A-site-ordered perovskite CaMn3V4O12 / r2SCAN / near-Fermi-level density of states (DOS, window half-width ≈ 0.4 eV): 0.342 states/eV per atom / spin polarization ratio near the Fermi energy: 99.96 % / highest spin moment of any atom: 3.739 μ_B
TiSiGe [P2/c, no. 13], (0 0 1)-oriented surface, 4.2 Å thick layer / LDA (remark: doubtful: it includes the strain energy of another functional's geometry) / γ_surf: 2.0 J/m2
Hf4C2SiGe [P-6m2, no. 187], (11-20)-oriented surface, 6.5 Å thick layer / r2SCAN / minimum atomic pair distance r_min: 2.114 Å
FePt4 [I4/m, no. 87] / r2SCAN+rVV10 / mean atomic volume: 15 Å3/atom
dizirconium silicide (Zr2Si) [I4/mcm, no. 140] / HISS / near-Fermi-level density of states (DOS, window half-width ≈ 0.4 eV): 0.342 states/eV per atom
Mn2Fe2CoNi11 [Pmmm] / PBEsol / near-Fermi-level density of states (DOS, window half-width ≈ 0.4 eV): 0.907 states/eV per atom / spin polarization ratio near the Fermi energy: -12.32 % / highest spin moment of any atom: 3.094 μ_B
strontium selenite (SrSeO3) [Pnma, no. 62], (1 0 0)-oriented surface, 12.5 Å thick layer / MACE-MPA-0+D3(BJ) (machine-learned potential) / γ_surf: 0.5 J/m2
CuAl2-type iron distannide, Re_Fe defect, on 1 of 8 sublattice sites / HISS (remark: not the ground state) / near-Fermi-level density of states (DOS, window half-width ≈ 0.4 eV): 0.295 states/eV per atom / spin polarization ratio near the Fermi energy: 5.72 % / M_tot per cell: 18.27 μ_B / highest spin moment of any atom: 2.994 μ_B
BaCa2Au2 [I4/mmm, no. 139], Cd_Au defect, on 1 of 10 sublattice sites / HSE03 / near-Fermi-level density of states (DOS, window half-width ≈ 0.4 eV): 0.667 states/eV per atom
Pt8Ge [I4/mmm, no. 139], (0 0 1)-oriented surface, 5.9 Å thick layer / PBEsol / work function φ: 5.7 eV
VNi2Al3 [P4/mmm, no. 123] / MACE-MPA-0 (machine-learned potential) / mean atomic volume: 13 Å3/atom
TiRuAl5 [P4/mmm, no. 123] / MS-PBEl / near-Fermi-level density of states (DOS, window half-width ≈ 0.4 eV): 0.414 states/eV per atom